germania (Ibam), 6 GPa
functional: LDA
remark: doubtful: it relaxed to a cell whose proportions differ from the given one's by over 8%
theoretical E_gap: 2.1 eV
expt.: GeO2 (amorphous) at ambient pressure: optical gap 5.63 eV

NaPS2 (R3m)
functional: HSE06
theoretical E_gap: 1.2 eV

zinc titanium nitride (P3m1), fixed ZnHfN₂ cell
functional: B1WC
theoretical E_gap: 2.3 eV

Ba₃O₂Te (P3̄m1)
functional: r2SCAN
theoretical E_gap: 0.9 eV

AlCuMg₂Se₄ (I4̄2m), +3% (100) biaxial strain, out-of-plane dimension fixed
functional: HSE06
theoretical E_gap: 2.5 eV

Ga₃BP₄ (Amm2)
functional: PBEsol+SOC
theoretical E_gap: 0.8 eV

titanium monosilicide (Fm3̄m)
functional: LDA
theoretical E_gap: 0.0 eV
expt.: TiSi (Pnma): band gap 0 eV (metallic, no gap)

barium aluminum tantalate (Fm3̄m)
functional: DD-RSH-CAM
theoretical E_gap: 6.5 eV

sulphur (Cmme), 2 GPa
functional: r2SCAN+D3(BJ)
theoretical E_gap: 1.0 eV
expt.: S (Fddd) at ambient pressure: band gap 2.65 eV (direct)

WNbSSe₃ (P3m1), 4 GPa
functional: HSE06+D3(BJ)
theoretical E_gap: 0.0 eV

Rb2Li2ZnCdSe4 (C222)
functional: evGW0@PBEsol
theoretical E_gap: 3.0 eV

VPt5 (P4/mmm)
functional: HSE06
theoretical E_gap: 0.0 eV